{"formula": "ZnY2S4 thiospinel", "xc": "r²SCAN", "shear modulus [GPa]": 32, "Young's modulus [GPa]": 84}
{"formula": "Cu3BaO4", "sg": "Cmmm, orthorhombic", "xc": "r²SCAN+rVV10", "largest atomic moment [μB]": 0.57, "magnetisation [T]": 0.00}